Simulation summary

According to r2SCAN meta-GGA, LaAlTeO6 in P-6c2, no. 188 has a density of 5.56 g/cm³, an energy above competing phases of -30 meV/atom and a cohesive energy of 5.57 eV/atom.
According to r2SCAN+rVV10, K2Se5 in C2/m, no. 12 has a density of 3.99 g/cm³, an energy above competing phases of -13 meV/atom and a cohesive energy of 2.89 eV/atom.